DFT results

According to r2SCAN+rVV10, a (202̄1)-oriented Cs₃P₂I₉ surface [#164] has a surface energy of 0.21 J/m².

According to r2SCAN+U, Ni₆GeO₈ [#225] has a magnetic moment of 0.00 μB per atom.

At the r2SCAN+rVV10 level, a (321)-oriented Nd₂BaS₄ surface [#122] shows a surface energy of 0.83 J/m².

According to G0W0 from r2SCAN, NbSbO₄ [#2] has a theoretical excess of the least direct gap over the band gap by G0W0, before the exciton of 0.03 eV.

According to r2SCAN, the (001) surface of Hf2Bi [I4/mmm] has an adsorption energy of whole NH3 in r2SCAN of -1.04 eV.

At the r2SCAN level, Zn₂Ni₃Ca [#191] shows a formation energy of -0.25 eV per atom.

At the r2SCAN+rVV10 level, SrMgAg2 [Pnma] shows a mean surface energy of the equilibrium shape of 0.804 J/m², a share of the equilibrium shape on its main form of face of 27 %, a flatness of the equilibrium shape of 1.03, an elongation of the equilibrium shape of 1.13, a sphericity of the equilibrium shape of 0.96 and a formation energy of a 5 nm particle of -0.033 eV per atom.

According to r2SCAN, GaZr₃O [#63] has a volume of 16.9 Å³ per atom.

According to HSE06 with spin-orbit coupling where it matters, over all directions, TaLaO₄ [#125] has an electron effective mass of 1.40 electron masses.

At the r2SCAN+rVV10 level, Hg₂SrTe₃ [#9] shows a theoretical least direct gap of 0.91 eV.

According to r2SCAN+rVV10, TiBa₇N₆ [#60] has a bulk modulus of 59 GPa.

At the r2SCAN level, Au₂NaRb₂ [#71] shows a theoretical band gap of 0.00 eV.